Q: What does PBEsol give for Sn2SiGeO8 (#71)?
A: The average ε_∞ is 4.341.

Task: estimate the PBEsol result for a neutral As-on-Nb antisite (next to 2 As and 4 P) in ordered NbAs0.5P0.5 (#44) (36-atom supercell).
Answer: density of states within about 0.4 eV of the Fermi energy 0.378 states/eV per atom

Task: estimate the PBE result for a neutral Cu-on-Au antisite in AuCuAl4 (#97) (supercell size: 24 atoms, reference: pure elements) (remark: doubtful: it includes the strain energy of another functional's geometry).
Answer: formation energy E_f 0.12 eV

Q: What does vdW-DF2 give for a film, in (10-10) orientation, of AuZnGa (film thickness ~12 Å, plane indexed on the ordered lattice, Hg replacing the outermost Au atoms)?
A: The work function φ is 4.14 eV.